Simulation summary

When an O atom (bonded to 1 In, 1 Ga and 1 Zn; 2.88 Å from the defect) at interstitial H (charge -1; as H on metal; nearest metals In at 1.8 Å, Zn at 1.9 Å, Zn at 1.9 Å, Zn at 2.3 Å and Ga at 3.2 Å) in amorphous In-Ga-Zn oxide (In:Ga:Zn = 2:1:1) is calculated with HSE06 on r2SCAN geometries (remark: such values missed their lab check; a learned potential made the glass; usually not the lowest form at this charge), the ¹⁷O quadrupole coupling constant (C_Q) is 4.69 MHz. We ran rev-vdW-DF2 on adsorbed H atom on Cl-precovered Ru(0001), Cl precoverage 7.9 × 10¹⁴ cm⁻² (1.02 nm² cell) and found that its sum of net atomic Bader charges over the adsorbate is -0.20 e, its ΔΦ (after minus before adsorption) is 0.11 eV and its harmonic ν_max of the adsorbate is 1151 cm⁻¹. We ran transition-state theory on RPBE//r2SCAN+rVV10 on the etch step (*Ge)(*GeF)(*Si)SiF + HF(g) → (*Ge)(*GeF)SiF2 + *SiH (HF breaking the Si-Si back bond) on dimerized Si0.5Ge0.5(100)-(2×1) with all dimer atoms singly capped by fluorine (at the Si that starts bonded to F at 1.59, Si at 2.35, Ge at 2.39 and Ge at 2.47 Å, whose 2.35 Å bond breaks, 1.22 nm² cell) (remark: r2SCAN+rVV10 missed its lab check on barriers; one random arrangement of the alloy) and found that its log10 of the elementary-step rate per free surface site in s⁻¹ from the gas at p = 1 Torr and T = 25 °C is -21.6, its log10 of the elementary-step rate per free surface site in s⁻¹ from the gas at p = 1 Torr and T = 250 °C is -11.1 and its log10 of the elementary-step rate per free surface site in s⁻¹ from the gas at p = 1 Torr and T = 600 °C is -5.5. We ran LC-ωPBE-D3(BJ)/SMD//B3LYP-D4 with no outer waters and a literature proton hydration energy on the aqueous half-reaction [TiCl2(H2O)4]²⁺ + e⁻ ⇌ [TiCl2(H2O)4]⁺ (remark: the same calculation in ωB97M-V/SMD missed its lab check; the method's mean absolute error on like measurements is 0.44 V) and found that its standard electrode potential vs SHE is 1.65 V.